{"formula": "the reaction Rh(C2H5)(PF3)2* + H* → Rh(PF3)2* + C2H6* on Al/Rh-terminated RhAl(110)", "xc": "rev-vdW-DF2", "remark": "this method puts whole depositions too far uphill", "energy change of the surface reaction, each species adsorbed on its own [eV]": -0.71}